compound & space group & system & theory & remark & result \\
\hline
O atom adsorbed on Ru(0001) at an O precoverage of 10.1 nm⁻² & - & surface cell area 1.59 nm² & rev-vdW-DF2 & this method missed its lab check on clean surfaces; the clean surface's cell may differ in width & adsorption energy penalty vs. the clean surface (positive = weaker binding) 0.79 eV \\
monoclinic ordered Hf$_{0.5}$Zr$_{0.5}$O$_2$ & Pc, #7 & interstitial aluminum (Al$_\text{i}$) diffusion, an ordered alloy, path: the lowest for long-range travel along one line, charge +3 & DFT-HSE06 & a rival form or path lies close; not checked against measurements & minimum eigenvalue of ΔP$_{ij}$ = P$_{ij}$(saddle) − ⟨P$_{ij}$(ground state)⟩, averaged over orientations, P being the elastic dipole tensor (positive for expansion) -14.2 eV; second-largest eigenvalue of the migration dipole tensor P$_{sad}$ − ⟨P$_{gs}$⟩, ground state averaged over its orientations, positive sign for dilation -6.2 eV; largest principal value of the saddle-point elastic dipole tensor relative to the orientationally averaged ground-state dipole tensor (positive for lattice expansion) 9.4 eV \\